We ran TM on an atomically thin sheet of Hf3S2SeTe3 (Cm) (layer number N = 1) (remark: doubtful: it includes the strain energy of another functional's geometry) and found that its ΔE_f is -1.15 eV per atom.
When MgLa2SiO6 (I4/m) is calculated with HSE06 hybrid DFT, the cell parameter a is 5.359 Å, the length of lattice vector c is 7.636 Å, the crystal density is 6.455 g/cc, the avg. NN distance r_NN is 1.960 Å and the shortest nearest-neighbor distance is 1.789 Å.